| formula | symmetry | theory | result |
|---|---|---|---|
| Mg₂MnVO₆ | P1 | r²SCAN+U | elastic constant (C44) 75.1 GPa; elastic constant (C55) 86.8 GPa; elastic constant (C66) 94.1 GPa; elastic constant (C14) -6.2 GPa; elastic constant (C15) -25.9 GPa; elastic constant (C16) 15.0 GPa |
| Ag₂MnGeSe₄ | Pmn2₁ | r²SCAN+rVV10 | elastic constant (C44) 11.8 GPa; elastic constant (C55) 10.7 GPa; elastic constant (C66) 8.9 GPa |
| VFe3 | Fm-3m | r2SCAN meta-GGA | elastic constant (C11) 238 GPa; elastic constant (C12) 112 GPa; elastic constant (C44) 112 GPa |
| Ta₂CTe₂ | R3̄m | r²SCAN+rVV10 | elastic constant (C11) 222 GPa; elastic constant (C12) 44.6 GPa; elastic constant (C13) 17.8 GPa; elastic constant (C33) 56.1 GPa; elastic constant (C44) 5.7 GPa; elastic constant (C14) -2.4 GPa |
| TiNiPtGa | I4̄m2 | r2SCAN meta-GGA | elastic constant (C11) 254 GPa; elastic constant (C12) 150 GPa; elastic constant (C13) 164 GPa; elastic constant (C33) 270 GPa; elastic constant (C44) 94.8 GPa; elastic constant (C66) 85.7 GPa |
| Pd₅InBi₂ | I4/mmm | r2SCAN meta-GGA | elastic constant (C11) 159 GPa; elastic constant (C12) 66.6 GPa; elastic constant (C13) 100 GPa; elastic constant (C33) 102 GPa; elastic constant (C44) 33.4 GPa; elastic constant (C66) 6.2 GPa |
| Sc₆Ir₅Zn | Immm | r2SCAN meta-GGA | elastic constant (C44) 80.8 GPa; elastic constant (C55) 43.0 GPa; elastic constant (C66) 81.0 GPa |
| MnFeSi₂ | P2₁ | r2SCAN meta-GGA | elastic constant (C11) 359 GPa; elastic constant (C12) 114 GPa; elastic constant (C13) 104 GPa; elastic constant (C22) 363 GPa; elastic constant (C23) 106 GPa; elastic constant (C33) 368 GPa |
| C₁₇H₁₁NO | P1̄ | r²SCAN+rVV10 | elastic constant (C24) 0.2 GPa; elastic constant (C25) 1.2 GPa; elastic constant (C26) -6.6 GPa; elastic constant (C34) -1.7 GPa; elastic constant (C35) 3.4 GPa; elastic constant (C36) -1.9 GPa |
| ScZr₂NiCu₂In₃ | Amm2 | r2SCAN meta-GGA | elastic constant (C44) 68.0 GPa; elastic constant (C55) 95.0 GPa; elastic constant (C66) 94.0 GPa |
| Ni2Pd3Pt | C2/m | r2SCAN meta-GGA | elastic constant (C44) 94.3 GPa; elastic constant (C55) 99.9 GPa; elastic constant (C66) 91.5 GPa; elastic constant (C15) -5.5 GPa; elastic constant (C25) 6.0 GPa; elastic constant (C35) -4.9 GPa |
| Ga₂Al₃O₈ | C2/m | r2SCAN meta-GGA | elastic constant (C46) -50.0 GPa |